Calculated properties

step in which adsorbed CH3C(CH2)O and adsorbed O react to give adsorbed CH3C(CH)O and adsorbed OH on W(110)
functional: r2SCAN+rVV10//rev-vdW-DF2
remark: the same calculation in rev-vdW-DF2 missed its lab check
activation barrier with respect to the separately adsorbed reactants: 1.40 eV

step in which adsorbed Rh(CH2CHCH2)(CO)2 and adsorbed O react to give adsorbed Rh(CH2CHCH2)(CO) and adsorbed CO2 on Rh(100)
functional: RPBE//rev-vdW-DF2
remark: the saddle is only one stage's, and another may be higher; DFT didn't follow the whole path
activation barrier with respect to the separately adsorbed reactants: 1.08 eV

reaction Zr(CH3O)(MeCp)2(CH3)* + H* → Zr(CH3O)(MeCp)(CH3)* + MeCpH* on Si-terminated ZrSi2(021) (axes c < a < b), MeCpH: 1-methylcyclopentadiene
functional: rev-vdW-DF2
remark: this method missed its lab check; the path may rise further; only an estimate, as no saddle converged
activation barrier with respect to the separately adsorbed reactants: 2.28 eV

the reaction Al(C2H5)3* + RuCl2(CO)3* → Al(C2H5)3Cl* + RuCl(CO)3* on Al/Ru-terminated RuAl(110)
functional: rev-vdW-DF2
remark: this method missed its lab check; the barrier may be too low, as DFT didn't follow the whole path
activation barrier with respect to the separately adsorbed reactants: 1.03 eV

Cl* + SiH4* → HCl* + SiH3* on Si-terminated Mo5Si3(110)
functional: RPBE//rev-vdW-DF2
remark: only an estimate, as no saddle converged
activation barrier with respect to the separately adsorbed reactants: 2.08 eV

step in which adsorbed CH3N(C)CH2C(CH3)O and adsorbed O react to give adsorbed CH3N(C)CH2C(CH2)O and adsorbed OH on Ni(111)
functional: rev-vdW-DF2
remark: this method missed its lab check; the barrier may be too low, as DFT didn't follow the whole path
activation barrier with respect to the separately adsorbed reactants: 0.68 eV

reaction Cu(hfac)(cod)* + O* → Cu(cyclo[CH2CH2CHCHCH2CHCHCH])(hfac)* + OH* on Cu(111), cod: 1,5-cyclooctadiene, hfac: hexafluoroacetylacetonate
functional: rev-vdW-DF2
remark: this method missed its lab check; a lower minimum lies just before the saddle
activation barrier with respect to the separately adsorbed reactants: 0.60 eV

reaction Ta(N(CH3)2)5(NH2)* + H* → Ta(N(CH3)2)4(NH2)* + HN(CH3)2* on N-terminated ε-TaN(10-11)
functional: rev-vdW-DF2
remark: this method missed its lab check; only an estimate, as no saddle converged
activation barrier with respect to the separately adsorbed reactants: 0.49 eV

MoCl4* + Si* → MoCl3* + SiCl* on Si-terminated Mo3Si(110) with a Si precoverage of 8.9 per nm², 1.35 nm² cell
functional: RPBE//rev-vdW-DF2
activation barrier with respect to the separately adsorbed reactants: 0.62 eV
transition-state destabilisation relative to the clean surface, both energies referenced to the gas (positive = less stable): 1.41 eV

the reaction NiCl2* + H* → NiCl* + HCl* on Al-terminated Ni2Al3(10-11)
functional: RPBE//rev-vdW-DF2
remark: the saddle is only one stage's, and another may be higher; DFT didn't follow the whole path
activation barrier with respect to the separately adsorbed reactants: 1.93 eV

reaction Ir(acac)(CO)2* + H* → Ir(CO)2* + Hacac* on Ir(211) precovered with 5.5 H per nm², 1.82 nm² cell, Hacac: acetylacetone (enol), acac: acetylacetonate
functional: optB88-vdW//rev-vdW-DF2
remark: the same calculation in rev-vdW-DF2 missed its lab check on clean surfaces' barriers; an adsorbed state may be short-lived; the barrier may be too low, as DFT didn't follow the whole path; DFT didn't follow the whole path
activation barrier with respect to the separately adsorbed reactants: 0.95 eV

the reaction CH3OH* + Br* → CH3O* + HBr* on Mo(321) precovered with 6.3 Br per nm², 1.11 nm² cell
functional: rev-vdW-DF2
remark: this method missed its lab check on clean surfaces' barriers
activation barrier with respect to the separately adsorbed reactants: 0.79 eV
reverse activation barrier from the separately adsorbed products: 0.11 eV

the reaction Pt(CH3)2(CO)2* + O* → Pt(CH2)(CH3)(CO)2* + OH* on Pt(111)
functional: rev-vdW-DF2
remark: this method missed its lab check
activation barrier with respect to the separately adsorbed reactants: 1.47 eV

MoO(OH)Br2* + H* → MoOBr2* + H2O* on Mo/Si-terminated tetragonal MoSi2(110)
functional: rev-vdW-DF2
remark: this method missed its lab check; the saddle is only one stage's, and another may be higher; DFT didn't follow the whole path
activation barrier with respect to the separately adsorbed reactants: 1.83 eV

reaction Ti(N(CH3)2)2Cl2* + SiH3* → Ti(N(CH3)2)2Cl* + SiH3Cl* on Si-terminated C49-TiSi2(021) (axes a < c < b)
functional: RPBE//rev-vdW-DF2
activation barrier with respect to the separately adsorbed reactants: 1.13 eV

the reaction ZrCp2Cl2* + Al(CH3)3* → ZrCp2Cl* + Al(CH3)3Cl* on Al-terminated D023-ZrAl3(110)
functional: RPBE//rev-vdW-DF2
remark: the path may rise further; only an estimate, as no saddle converged
activation barrier with respect to the separately adsorbed reactants: 0.80 eV

the reaction RuCl4* + Si* → RuCl3* + SiCl* on Ru(0001) precovered with 11.8 Si per nm², 1.02 nm² cell
functional: optB88-vdW//rev-vdW-DF2
remark: the same calculation in rev-vdW-DF2 missed its lab check on clean surfaces' barriers; it may split as it lands; the layer has a lower arrangement that the search missed; the barrier may be too high, as the path starts above the reactants' lowest state; the surface itself rearranges; a lower path, on which other bonds change too, may exist; only an estimate, as no saddle converged
activation barrier with respect to the separately adsorbed reactants: 1.53 eV

the reaction H2O* + I* → HI* + OH* on Al/Cu-terminated θ-CuAl2(101)
functional: r2SCAN+rVV10//rev-vdW-DF2
remark: the same calculation in rev-vdW-DF2 missed its lab check
activation barrier with respect to the separately adsorbed reactants: 0.98 eV

Cl migration from CuCl* onto adsorbed Al(CH3CH(CH2)CH3)3, leaving Al(CH3CH(CH2)CH3)3Cl* and Cu*, at the Al/Cu-terminated η2-CuAl(001) surface with axes b < c < a
functional: r2SCAN+rVV10//rev-vdW-DF2
remark: the same calculation in rev-vdW-DF2 missed its lab check; a pose with a barely broken bond is lower; only an estimate, as no saddle converged
activation barrier with respect to the separately adsorbed reactants: 1.67 eV

TaBr5* + Si* → TaBr4* + SiBr* on Si-terminated TaSi2(10-12) with a Si precoverage of 11.8 per nm², 1.53 nm² cell
functional: RPBE//rev-vdW-DF2
remark: the surface itself rearranges
activation barrier with respect to the separately adsorbed reactants: 0.40 eV

reaction Ti(N(CH3)2)2Cl2* + H* → Ti(N(CH3)2)Cl2* + HN(CH3)2* on Si/Ti-terminated Ti5Si3(0001)
functional: optB88-vdW//rev-vdW-DF2
remark: the same calculation in rev-vdW-DF2 missed its lab check; the program warned about an electronic state; the barrier may be far too high, as the path may not begin at the reactant's lowest pose
activation barrier with respect to the separately adsorbed reactants: 2.16 eV

the reaction Co(Me-amd)2* + H* → Co(Me-amd)* + HMe-amd* on Co/Si-terminated CoSi(100) precovered with 10.2 H per nm², 1.56 nm² cell, HMe-amd: N,N'-dimethylacetamidine, Me-amd: N,N'-dimethylacetamidinate
functional: optB88-vdW//rev-vdW-DF2
remark: the same calculation in rev-vdW-DF2 missed its lab check on clean surfaces' barriers; a lower minimum lies just before the saddle; DFT didn't follow the whole path
activation barrier with respect to the separately adsorbed reactants: 1.44 eV

surface step NH3* + F* → NH2* + HF* on the Hf/N-terminated (100) face of HfN
functional: optB88-vdW//rev-vdW-DF2
remark: the same calculation in rev-vdW-DF2 missed its lab check; freeing the products takes more than this barrier; the path's real top is probably higher; only an estimate, as no saddle converged; a reactant or product has no intact minimum
activation barrier with respect to the separately adsorbed reactants: 1.75 eV

reaction NiCl2* + SiI3* → NiCl* + SiClI3* on Ni/Si-terminated NiSi(010) (axes b < a < c)
functional: optB88-vdW//rev-vdW-DF2
remark: the same calculation in rev-vdW-DF2 missed its lab check; an adsorbate has partly split; a reactant or product has no intact minimum; further bonds break past the saddle
activation barrier with respect to the separately adsorbed reactants: 0.23 eV

reaction IrCl(CO)3* + Al* → Ir(CO)3* + AlCl* on Al/Ir-terminated IrAl(110) precovered with 3.9 Al per nm², 1.02 nm² cell
functional: rev-vdW-DF2
remark: this method missed its lab check on clean surfaces' barriers; an adsorbed state may be short-lived; it may split as it lands; only an estimate, as no saddle converged; the top lies below the separated reactants or products
activation barrier with respect to the separately adsorbed reactants: -0.13 eV

reaction H2O* + O* → 2 OH* on Si-terminated HfSi(210) (axes b < c < a)
functional: rev-vdW-DF2
remark: this method missed its lab check
activation barrier with respect to the separately adsorbed reactants: 0.46 eV

surface reaction Al(CH3CH(CH2)CH3)2(ads) + TiI4(ads) → Al(CH3CH(CH2)CH3)2I(ads) + TiI3(ads) on Al-terminated Al3Ti(110)
functional: r2SCAN+rVV10//rev-vdW-DF2
remark: the same calculation in rev-vdW-DF2 missed its lab check; may include the slab's own magnetism
activation barrier with respect to the separately adsorbed reactants: 0.67 eV

step in which adsorbed AlH(CH3)2Cl and adsorbed NiCl react to give adsorbed Al(CH3)2Cl and adsorbed NiHCl on Al-terminated NiAl(100)
functional: rev-vdW-DF2
remark: this method missed its lab check; a bond is so stretched that an adsorbate may be little more than its pieces; further bonds break past the saddle
activation barrier with respect to the separately adsorbed reactants: 0.77 eV